Computed values

crystal & space group & system & method & remark & result \\
\hline
a 6-layer stack of WS2 in AbA BcB CaC BcB AbA BcB stacking & - & sites lettered from the bottom, anions in capitals & r2SCAN+rVV10 & not checked against measurements & layer 6 contribution to the VBM (layers counted from the bottom) 2 %; energy of the conduction band bottom at 0.53 of the Γ-to-K line with the top-side vacuum level set to zero -4.073 eV; share of the CBM partial charge density in layer 1 from the bottom 5 %; share of the CBM partial charge density in layer 2 from the bottom 11 %; share of the CBM partial charge density in layer 3 from the bottom 15 %; share of the CBM partial charge density in layer 4 from the bottom 27 % \\
clean (0001) face of Al2O3 in the alpha phase & - & C atom (bonded to 2 H, N and C; 3.3 Å above the adsorbate-free surface's top heavy atom; one of 2 alike) of intact adsorbed Ta(NtBu)(NEt2)3, adsorbed at a surface density of 0.73 × 10¹⁴ per cm² & HSE06 ΔSCF on r2SCAN+rVV10 geometries & its lab check passed, but had no case like this; partly dissociated, with a bond stretched by over 18% & binding energy Eb of the carbon 1s level with respect to the vacuum level of the surface without adsorbates (calibrated to one measured line) 290.79 eV \\
O vacancy with 2 N in place of 2 O beside it near the interface of orthorhombic HfO2(100) on amorphous SiO2 & - & 0.7 Å from interface 1, on the orthorhombic HfO2 side & DFT (r2SCAN) & one site in one model; a metastable level in HSE06; involves a charge at which two N have bonded as N2 or its anion; the defect moves or rebonds away from this site; includes a wider rearrangement of the stack; the same calculation in HSE06 missed its lab check & trap energy above the o-HfO2 valence band maximum, +5/+4 transition 0.44 eV; trap energy above the o-HfO2 valence band maximum, +3/+2 transition 2.73 eV; trap energy above the o-HfO2 valence band maximum, +2/+1 transition 3.90 eV \\
the transition state in the aqueous oxidation of the Si-Ge bond of SiH2(GeH3)-GeH3 (a cluster model of SiGe) by H2O2 & - & 1 further explicit water, etchant at 1 mol/L, one-step oxidation; at this point: Si-O forms, Ge-O forms, Si-Ge breaks and O-O breaks & B3LYP-D4/C-PCM & - & length of the Si–Ge bond to the leaving group 2.398 Å; abs(ν_imag) 86 cm-1; bond-forming Si–O distance 2.250 Å; angle of the bond being formed to the leaving-group bond 78 deg \\
gaseous AlCl2(dmae) & - & name: dichloro(2-dimethylaminoethoxo)aluminium & binary-encounter-Bethe (BEB) theory on G0W0 levels//ωB97X-D3(BJ) & not checked against measurements & Maxwellian electron-impact ionization rate coefficient at Te = 2 eV 4.2e-16 m³/s; Maxwellian electron-impact ionization rate coefficient at Te = 3 eV 4e-15 m³/s; Maxwellian electron-impact ionization rate coefficient at Te = 5 eV 2.9e-14 m³/s; Maxwellian electron-impact ionization rate coefficient at Te = 10 eV 1.6e-13 m³/s \\
gas-phase abstraction from IrH(PF3)4 by atomic chlorine to form Ir(PF3)4 and HCl & - & - & transition-state theory with Eckart tunneling on r2SCAN-D4//ωB97X-D3(BJ) & not checked against measurements; in ωB97M-V at 300 °C it's limited by collisions, so only an upper bound; overstated, as the saddle lies below the reactants; strong spin-orbit coupling is left out & decadic logarithm of the reaction rate constant in cm³ per molecule per second at 100 °C in the high-pressure limit -9.4; decadic logarithm of the reaction rate constant in cm³ per molecule per second at 200 °C in the high-pressure limit -9.4; decadic logarithm of the reaction rate constant in cm³ per molecule per second at 300 °C in the high-pressure limit -9.3; decadic logarithm of the reaction rate constant in cm³ per molecule per second at 400 °C in the high-pressure limit -9.3 \\
vacuum-separated ZrO2 (100) slab containing 6 cation planes and constructed from the non-centrosymmetric orthorhombic structure (space group Pca2_1) & - & polarization along c, 1×2 supercell of 51 Å², unpassivated, 1 Ta on Zr sites and 1 N on O sites, dopants at the surface cation layer & r2SCAN+rVV10 & not checked against measurements & mean Ta ECoN 5.0; mean distance from Ta to its bonded neighbours 1.976 Å; mean Ta Bader charge 2.80 e; mean N–cation coordination number 4; mean distance from N to its bonded neighbours 2.180 Å; mean N Bader charge -1.64 e \\
ZnSe (F-43m) with 6.25% of the Zn atoms replaced by Na (1.4×10²¹ cm⁻³) & - & neutral dopants in a periodic supercell, lattice constants fixed at the undoped r2SCAN values, -43m site symmetry & DFT (r2SCAN) & not checked against measurements & mean Na nearest-neighbour bond length 2.663 Å; displacement of the Na atom from its ideal lattice site 0.00 Å; mean nearest-neighbour distance at the substitution site in the pristine host 2.454 Å \\
amorphous-phase GeS2 & - & reaction Ge-S + HCl → Ge-Cl + H-S of one molecule with one Ge-S bond, breaking one 2.35 Å bond, chosen for its low saddle-point energy, between an attacked Ge with 2 S ligands and a leaving S linking 2 Ge at an angle of 83° & rev-vdW-DF2 on r2SCAN+rVV10 geometries & barely checked against measurements; a learned potential made the glass; probably about 0.2 eV too low, to judge by coupled cluster on molecules; next to no barrier is left with zero-point energy; the attacked bond doesn't fully break & activation barrier ΔE‡ referenced to the molecule's most stable precursor state at the bond 0.04 eV \\
amorphous multicomponent oxide with In, Ga and Zn cations in a mole ratio of 10:1:1 & - & In atom (bonded to 5 O at 2.02 to 2.32 Å), undefected host, quenched structure no. 7 & DFT (r2SCAN) & such values missed their lab check, which had only other elements; a learned potential made the glass & ¹¹⁵In NMR quadrupolar coupling parameter C_Q 239 MHz; EFG asymmetry parameter η 0.61 \\
outward O diffusion at stepped Rh(211) & - & adsorbed oxygen at 5.6 atoms per nm² (4 per cell), only the most loosely bound atom below the surface, moving from its most favorable site between 2.15 and 4.3 Å deep to the most favorable one at most 2.15 Å deep & r2SCAN+rVV10 on rescaled rev-vdW-DF2 geometries & not checked against measurements; the slab may have a lower magnetic state & overall activation barrier Ea (not ZPE-corrected) 1.19 eV \\
amorphous sp²-bonded BN & - & reaction B-N + H2S → B-SH + H-N of one molecule with one B-N bond, at one 1.41 Å bond picked for a low transition state, with the attacked B bonded to 3 N, and the leaving N to 3 B at angles of 112° and 123° to the bond & r2SCAN+rVV10 & the glass is a bond-switching model; other bonds change too; the highest of 2 saddles; rough, as the saddle's unstable mode wasn't resolved; the attacked bond doesn't fully break & change in zero-point energy from the isolated gas molecule and empty glass to the transition state 0.18 eV \\
bare rutile TiO2(110) & - & reaction H2 → H* + H* (dissociative adsorption), 1.15 nm² cell & transition-state theory on rev-vdW-DF2//r2SCAN+rVV10 & r2SCAN+rVV10 missed its lab check on barriers; sensitive to the slab's thickness & lg(r/s⁻¹) per free surface site, gas → TS, 1 Torr, 100 °C -6.0; lg(r/s⁻¹) per free surface site, gas → TS, 1 Torr, 200 °C -4.0; lg(r/s⁻¹) per free surface site, gas → TS, 1 Torr, 300 °C -2.7; lg(r/s⁻¹) per free surface site, gas → TS, 1 Torr, 400 °C -1.8 \\
pre-reactive complex in the gas-phase insertion reaction of Ta(CH3)3Cl2 with SiF2 to give Ta(SiF2CH3)(CH3)2Cl2 & - & singlet state & PW6B95-D3(BJ)//ωB97X-D3(BJ) & not checked against measurements & enthalpy at 298 K with respect to the infinitely separated reactants -21.4 kJ mol⁻¹ \\
a-In-Ga-O (cation ratio In:Ga = 2:1) & - & O atom (bonded to 2 In and 1 Ga; 2.84 Å from the defect) at an O vacancy holding two H (charge +2; as one H on metal and a hydroxyl; the missing O was bonded to 1 In and 2 Ga; nearest metals Ga at 1.8 Å, Ga at 2.0 Å, In at 2.6 Å, In at 3.3 Å and In at 3.3 Å) & LAK on r2SCAN geometries & such values missed their lab check; a learned potential made the glass; includes a lasting rearrangement of the glass & C_Q(¹⁷O) 2.93 MHz \\
A-La2O3 & - & Ge–Al complex (GeLa–AlLa), charge -1, atom: Ge with 3 O at 1.94 to 1.98 Å, part of the defect & DFT (r2SCAN) & - & net Bader charge on Ge in the ground state 1.26 e \\
Sn–O bond cleavage in the Sn(OH)3–OIn(OH)2(H2O) cluster (model of oxides of In, Ga, Zn or Sn such as IGZO or ITO) by aqueous HF2⁻ & - & with 3 extra explicit water molecules and 1 M etchant, route where the new group first attaches to the metal & ωB97M-V/SMD//B3LYP-D4 & this method missed its lab check; the metal has fewer neighbors than in many solids, so may react far more easily than its film; the metal may hold too few waters; ωB97M-V's barriers on metals are below measured ones; forms with a further bridge, which can be much lower, were left out & Δ‡G at 25 °C (greatest increase from the reactants or any preceding local minimum) 68.6 kJ mol⁻¹; log10 of the Eyring rate constant per bond (s⁻¹) at 25 °C and 1 M etchant 0.8 \\
wurtzite Al0.75Sc0.25N:Si with 6.25% cation-site substitution and 2.08% of cation sites vacant for charge compensation & - & (0001) film with εxx = εyy = +2% in the film plane, one Al32Sc12Si3N48 SQS supercell, all dipoles reversed together via the layered hexagonal structure & DFT (r2SCAN) & the same calculation in r2SCAN+rVV10 missed its lab check; real films switch at far lower fields & intrinsic coercive field from the maximum slope of the switching path, forward 19.5 MV/cm; Ec,int from the path's maximum slope, backward direction 20.4 MV/cm \\
solution-phase oxidation of the Si-Si linkage of SiF3-Si(SiH3)2GeH3 (a molecular cluster representing SiGe) by HO2⁻ in water & - & 3 extra explicit H2O, [etchant] = 1 M, multistep oxidation pathway & r2SCAN-D4/SMD//B3LYP-D4 & this method missed its lab check & Δ‡G at 25 °C (greatest increase from the reactants or any preceding local minimum) 24.0 kJ mol⁻¹; log10 of the Eyring rate constant per bond (s⁻¹) at 25 °C and 1 M etchant 8.6 \\
CH3CH(CH3)NH adsorbate on Ni2Al3(10-11), Al-terminated & - & - & optB88-vdW//rev-vdW-DF2 & the same calculation in rev-vdW-DF2 missed its lab check & formation energy (gas-phase references: CH4, NH3, H2) 0.12 eV \\
Ta5N6 & P6_3/mcm, hexagonal & Au interstitial defect (Au(i)) & optB86b-vdW on r2SCAN geometries & not checked against measurements & heat of solution of Au from bulk gold 5.91 eV \\
a-In-Ga-O (cation ratio In:Ga = 1:2) & - & O atom (bonded to 2 In and 1 Ga; 2.92 Å from the defect) at interstitial H (charge -1; as a hydroxyl; nearest metals Ga at 2.4 Å, Ga at 2.5 Å, Ga at 2.5 Å, In at 2.9 Å and Ga at 3.2 Å) & DFT (r2SCAN) & such values missed their lab check; a learned potential made the glass; metals trap two of the electrons, and in HSE06 such forms are almost never as stable as charge +1 & C_Q(¹⁷O) -4.56 MHz; EFG asymmetry parameter η 0.86 \\
an extra Br atom in amorphous Ta2N & - & in one cell, at the most stable site, with nearby atoms Ta 2.50, Ta 2.74, Ta 2.75, N 2.87, N 2.87, Ta 2.90, Ta 2.91, Ta 2.92 Å away, without zero-point energy & PBEsol on rescaled r2SCAN geometries & not checked against measurements; a most stable site has a host atom moved to another place, and a lower one may have been missed; a learned potential made the glass & E_sol (most stable site, per atom, vs. Br2 gas) 0.41 eV \\
capacitor at V = 0 (film: wurtzite Zn0.67Mg0.33O (0001), both electrodes: IrAl (001) with Al termination) & - & film of 8 cation planes, ordered alloy, rarer cation arranged in zigzag chains, IrAl in the CsCl structure strained in-plane to the film, one polarization domain & r2SCAN+rVV10 & not checked against measurements; the electrode is strained by up to 6.2%; an interface reacted; a band edge is near the Fermi level in r2SCAN+rVV10, so carriers may spill into the film & polarization along the film normal for the mid-film geometry at zero electric field, with respect to the layered hexagonal structure 84.5 μC/cm2; dielectric displacement at the film centre 85.9 μC/cm2 \\
Si/C co-doped AlN (8.33% Si on metal sites, 8.33% C on anion sites) constrained to the flat-layered hexagonal geometry & - & zero stress, one Al44Si4C4N44 special quasirandom structure (SQS) & r2SCAN+rVV10 & not checked against measurements & cell length a 3.277 Å; lattice constant c 4.182 Å \\
the aqueous cleavage of the Si-Ge bond of SiH3-GeH3 (a cluster model of SiGe) by OH⁻ with N(CH3)4⁺ & - & 3 further explicit waters, etchant at 1 mol/L, its parts already together, associative path & ωB97M-V/SMD//B3LYP-D4 & this method missed its lab check; ωB97M-V's barriers for Ge and SiGe are far above those from measured etch rates & gas-phase electronic contribution to the activation free energy at 25 °C -51.1 kJ mol⁻¹; implicit-solvent correction to the activation free energy at 25 °C 35.2 kJ mol⁻¹; ΔZPVE term in ΔG‡ (25 °C) 10.1 kJ mol⁻¹; thermal enthalpy contribution to the Gibbs free energy of activation at 25 °C -2.0 kJ mol⁻¹; entropic barrier −TΔS‡ at 25 °C 53.7 kJ mol⁻¹ \\
clean silver (111) surface & - & ordered monolayer of C6H6O (R-OH → RO* + ½ H2, R = phenyl), grafting density 3.47 molecules/nm², 1 per simulation cell & optB88-vdW on rev-vdW-DF2 geometries & not checked against measurements & monolayer formation energy per molecule from the uncoated substrate and the vapor (negative values favorable) -0.30 eV \\
zinc-blende GaP & F-43m, cubic & Ge at the P position (GeP), charge 0, spin 1/2, about C1 symmetry, nucleus: Ga with 3 P at 2.36 to 2.37 Å and 1 Ge at 2.38 Å, 2.38 Å from the atom with the most spin & DD-PBE0 on HSE06 geometries & sensitive to the k-mesh & Voronoi atomic spin population ρ 0.002 electrons \\
bare RuO2(110) & - & ordered monolayer of the phosphonic acid C6H7O3P (R-PO(OH)2 → RPO3H* + H*, R = phenyl, H* on a surface anion) & r2SCAN+rVV10 on rev-vdW-DF2 geometries & not checked against measurements; r2SCAN+rVV10's magnetism here may be an artefact; a small difference, which magnifies errors; at one density or more, without spin, though the layer may be magnetic & reaction energy ΔEr per molecule inserted into the monolayer (from 2.55 to 3.40 molecules/nm², negative if downhill) -2.1 eV \\
HfSi2 & Cmcm & free-standing 1.18 nm thick (110) film, 20 atomic layers, both faces Si-terminated and cut 0.38 Å above the next Si layer & PBEsol on rescaled r2SCAN geometries & - & N(EF) 0.303 states/(eV atom) \\
clean AlN(10-10) & - & C atom (bonded to 2 H and 2 C; one of 2 alike) of intact adsorbed Ru(EtCp)2, adsorbed at a surface density of 0.59 × 10¹⁴ per cm² & r2SCAN+rVV10 & partly dissociated, with a bond stretched by over 18% & shortest C–H bond 1.09 Å; largest bond length d(C–H) 1.10 Å; shortest C–C bond 1.50 Å; upper end of the C–C bond-length range 1.52 Å; z − z(top heavy atom of the adsorbate-free surface) 4.9 Å \\
subsurface interstitial P under the Si-terminated TaSi2(10-12) surface & - & 1.0 P atoms/nm², most stable site 2.15 to 4.3 Å deep & rev-vdW-DF2 & metastable, as a structure with a displaced host atom lies over 1 eV lower & maximum displacement of the host atoms 0.93 Å; host-lattice strain energy 4.00 eV \\